Computed values

gaseous BeCl, name: beryllium monochloride
functional: ωB97M-V without VV10//ωB97X-D3(BJ)
dipole moment: 1.08 D

two-atom system of uncharged Al and Ba in free space, lowest state found, positive when the dipole vector (− to +) points toward Ba
functional: scalar-relativistic r2SCAN
dipole moment (1.2 Å apart): 4.79 D
dipole moment (1.3 Å apart): 4.63 D
dipole moment (1.4 Å apart): 4.99 D
dipole moment (1.5 Å apart): 5.41 D
dipole moment (1.6 Å apart): 5.81 D
dipole moment (1.8 Å apart): 6.39 D